BaZrV2O8 (P-3m1), electrons
functional: HSE06 + SOC
Seebeck coefficient at 300 K (doping 1e+18 per cm³): -573 μV/K
Seebeck coefficient at 300 K (doping 1e+19 per cm³): -377 μV/K
Seebeck coefficient at 300 K (doping 1e+20 per cm³): -198 μV/K
Seebeck coefficient at 300 K (doping 1e+21 per cm³): -69 μV/K

rhombohedral B$_2$Ca$_3$Ni$_7$ (R$\bar{3}$m, no. 166), electrons in the conduction band
functional: HSE06 + SOC
Seebeck coefficient at 300 K (doping 1e+18 per cm³): -26 μV/K
Seebeck coefficient at 300 K (doping 1e+19 per cm³): -26 μV/K
Seebeck coefficient at 300 K (doping 1e+20 per cm³): -27 μV/K
Seebeck coefficient at 300 K (doping 1e+21 per cm³): -25 μV/K

orthorhombic AgC$_6$F$_5$ (Cmcm, no. 63), hole transport
functional: HSE06 + SOC
Seebeck coefficient at 300 K (doping 1e+18 per cm³): 535 μV/K
Seebeck coefficient at 300 K (doping 1e+19 per cm³): 339 μV/K
Seebeck coefficient at 300 K (doping 1e+20 per cm³): 158 μV/K
Seebeck coefficient at 300 K (doping 1e+21 per cm³): 32 μV/K

orthorhombic Cs$_2$O$_3$Pb (Cmcm, no. 63), hole transport
functional: r2SCAN + SOC
remark: The holes are so heavy that they may hop rather than move in bands, which the calculation assumes
Seebeck coefficient at 300 K (doping 1e+18 per cm³): 741 μV/K
Seebeck coefficient at 300 K (doping 1e+19 per cm³): 543 μV/K
Seebeck coefficient at 300 K (doping 1e+20 per cm³): 345 μV/K
Seebeck coefficient at 300 K (doping 1e+21 per cm³): 152 μV/K